Fe4CoPt3 (I4/mmm, no. 139), +2.4% (001) biaxial strain by r2SCAN → net magnetization 1.95 μB per atom
iron monoantimonide (P63/mmc, no. 194) by LDA (remark: not the ground state) → net magnetization 0.47 μB per atom
Sr2InFeO5 (Ima2, no. 46) by PBE+U → net magnetization 0.00 μB per atom
BaVS3 (P63/mmc) by PBEsol → net magnetization 0.13 μB per atom
HfVO4 (R-3m, no. 166) by PBEsol → net magnetization 0.17 μB per atom
FeGe2 (Fmmm), +1% biaxial strain in the (001) plane by PBE → net magnetization 0.00 μB per atom
iron(II) bromide, 2D form by MS2 → net magnetization 1.33 μB per atom
EuPtGe2 (Immm) by PBE+U → net magnetization 1.76 μB per atom
CdCl2-type cobalt(II) chloride, under uniaxial strain of -0.8% in the [11-20] direction by vdW-DF-C09 → net magnetization 1.00 μB per atom
Sr2ZnMnAs3 (C2/m, no. 12) by PBE → net magnetization 0.57 μB per atom
Fe9PtNi2 (P4/mmm, no. 123) by WC → net magnetization 2.07 μB per atom
Mn4Co3AgO12 (R-3, no. 148) by r2SCAN → net magnetization 1.00 μB per atom